Calculations on a surface Hf atom (bonded to 6 O, and to Cl of the adsorbate; 3.1 Å below the adsorbate-free surface's top heavy atom) beside intact adsorbed SnCl4 on a-HfO$_2$ functionalized with OH at 6.7 groups/nm² (θ = 0.84 nm⁻²) with HSE06 ΔSCF on r2SCAN+rVV10 geometries (remark: its lab check passed, but had no case like this; one small patch, and a learned potential made the glass; its calibration, in a metal, may not carry over; less sure for a transition metal in a compound) yield a BE(Hf 4f7/2) relative to E$_{vac}$ of the surface prior to adsorption (single-line experimental calibration) of 21.10 eV.